Calculated properties

Formula & Space group & Case & Method & Result \\
\hline
Zn$_{11}$Cr$_4$TiN$_{16}$ & P$\bar{4}$, no. 81 & double counting: following, bands: pbesol, kelvin: 600 & PBEsol+DMFT at 600 K & magnetic ions' share of the states at the poorer edge of the gap by DMFT, taken as 0 if there is no gap or a wide band sets it 0.00 % \\
CrNbO$_5$ & P1, no. 1 & - & r2SCAN+U+rVV10 & density 4.41 g/cm³; energy above competing phases 74 meV/atom \\
Ni4AlSi3 & P-6m2 & (10-13) surface, no spin & r²SCAN & surface energy 1.60 J/m2 \\
Mg$_2$HfV & P4/nmm, no. 129 & - & r²SCAN & density 5.75 g/cm³; energy above competing phases 59 meV/atom; cohesive energy 3.56 eV/atom; states at Fermi level 0.69 per eV per atom \\
BeNb$_3$O$_6$ & Cmc2$_1$, no. 36 & - & r²SCAN & shear modulus 90 GPa; Young's modulus 225 GPa \\
Cu$_3$InO$_3$ & P6$_3$/mmc, no. 194 & - & r²SCAN & volume 15.0 Å³/atom \\
β-SeO$_2$ & - & - & AFQMC on cohesion (with the RPA's size correction) & cohesive energy by AFQMC 3.41 eV per atom; share of the cohesive energy that comes from correlation 74 % \\
CrNi$_2$Ga$_2$ & P4/nmm, no. 129 & - & r²SCAN & net moment 0.02 μB/atom \\
ZnHfMoO6 & Pbcn & - & r²SCAN & computed band gap 2.35 eV \\
Li$_2$InAlTe$_4$ & I$\bar{4}$, no. 82 & light: 450, lifetime: 1, gap: G0W0, bands: semilocal & AMSET (on r2SCAN's bands) & mobility of electrons in the cell 46.3 cm²/(V s); mobility of holes in the cell 32.0 cm²/(V s) \\
Ti3Mo18Re6Se32 & R3 & - & PBEsol & volume 20.1 Å³/atom \\
FeV(BO3)2 & P312 & - & r2SCAN+U & largest atomic moment 4.05 μB; magnetisation 0.38 T; lead of parallel spins over the best other order -80 meV per magnetic atom \\
Ni12Al11Si & P3 & (12-31) surface, no spin & r²SCAN & surface energy 2.09 J/m2 \\
HfB$_4$C$_2$ & I4/mmm, no. 139 & - & r²SCAN & energy of formation 0.18 eV/atom \\
CaSi$_2$P$_2$O$_2$ & Fdd2, no. 43 & - & r²SCAN & density 2.57 g/cm³; energy above competing phases 20 meV/atom; cohesive energy 5.17 eV/atom \\
RhCuZn$_2$(110) & Fm$\bar{3}$m, no. 225 & - & r²SCAN & surface energy 1.46 J/m2 \\